formula & case & functional & remark & result \\
\hline
bimolecular oxidative-addition reaction between CuCl(g) and H₂(g) producing CuH₂Cl(g) & - & ωB97M-V//ωB97X-D3(BJ) & this method missed its lab check on transition metals' reaction enthalpies; a species has a lower, rearranged form; a species is a high-lying triplet, not what would really form & reaction enthalpy at 298 K 266.5 kJ/mol; Gibbs energy of reaction at 100 °C and 1 bar 295.8 kJ/mol; Gibbs energy of reaction at 200 °C and 1 bar 304.1 kJ/mol; Gibbs energy of reaction at 300 °C and 1 bar 312.5 kJ/mol; Gibbs energy of reaction at 400 °C and 1 bar 320.9 kJ/mol \\
gas-phase reaction Ti(OMe)4 + H2S → Ti(OMe)3(SH) + MeOH & - & ωB97M(2)//PBE0-D3(BJ) & not checked against measurements & reaction enthalpy at 298 K 28.0 kJ/mol \\
the gas-phase reaction CF3CHO → CF3CO + H & - & CCSD(T)//PBE0-D3(BJ) & not checked against measurements & reaction enthalpy at 298 K 386.0 kJ/mol \\
gas-phase reaction SiH3(NiPr2) → SiH4 + iPrN=CMe2 & - & PBE0-D3(BJ) & not checked against measurements & reaction enthalpy at 298 K 111.0 kJ/mol; reaction entropy at 298 K and 1 bar 157 J/(mol K) \\
the gas-phase reaction CoCp2 + HF → CoCpF + CpH & - & CCSD(T)//PBE0-D3(BJ) & not checked against measurements; a ground state's spin is unsure; a large T1 diagnostic & reaction enthalpy at 298 K 117.1 kJ/mol \\
gas-phase reaction Zr(MeCp)Et3 → Zr(MeCp)HEt2 + C2H4 & - & ωB97M-V//PBE0-D3(BJ) & not checked against measurements & reaction enthalpy at 298 K 100.6 kJ/mol; Gibbs energy of reaction at 298 K and 1 bar 59 kJ/mol; Gibbs energy of reaction at 500 K and 1 bar 28 kJ/mol; Gibbs energy of reaction at 700 K and 1 bar -3 kJ/mol \\
the gas-phase silylation HfCl4 + SiH2Cl2 → Hf(SiHCl2)Cl3 + HCl & - & r2SCAN-D4//ωB97X-D3(BJ) & not checked against measurements & reaction enthalpy at 298 K 197.8 kJ/mol \\
gas-phase reaction WF4 + H2 → WHF3 + HF & - & r2SCAN-D4//PBE0-D3(BJ) & not checked against measurements & reaction enthalpy at 298 K 119.8 kJ/mol \\
gas-phase reaction Cu(iPr-amd) → Cu(CH3) + CH3CH(CH3)NC(CH3)NCHCH3 & iPr-amd: N,N'-diisopropylacetamidinate & ωB97M(2)//PBE0-D3(BJ) & not checked against measurements & reaction enthalpy at 298 K 143.2 kJ/mol \\
gas-phase reaction AlH2(NHMe) → AlH3 + HN=CH2 & - & r2SCAN-D4//PBE0-D3(BJ) & not checked against measurements & reaction enthalpy at 298 K 214.9 kJ/mol \\
gas-phase reaction Si(OCH3)3(CH2CH2CH3) + cyclo[CH2SiH2CH2SiH2] → Si(OCH3)2(CH2CH2CH3)(CH2SiH2CH2SiH2OCH3) & second reactant: a molecular model of a carbosilane ring of two Si; surface modeled: a low-k organosilicate & PBE0-D3(BJ)//ωB97X-D3(BJ) & not checked against measurements & reaction enthalpy at 298 K -87.1 kJ/mol \\
gas-phase reaction SiI3CH2CHCH2 → CH2CHCH2 + SiI3 & - & ωB97M-V//PBE0-D3(BJ) & not checked against measurements & reaction enthalpy at 298 K 292.2 kJ/mol \\